{"formula": "monoclinic Hf2TiRu6Fe3C3", "sg": "C2/m", "xc": "DFT (r2SCAN)", "average bond length from Hf to its 12 closest atoms [Å]": 2.809, "average bond length from Ti to its 12 closest atoms [Å]": 2.785}
{"formula": "orthorhombic Hf-Ti-Zn compound Hf3TiZn", "sg": "Cmcm", "xc": "DFT (r2SCAN)", "average bond length from Hf to its 12 closest atoms [Å]": 3.046}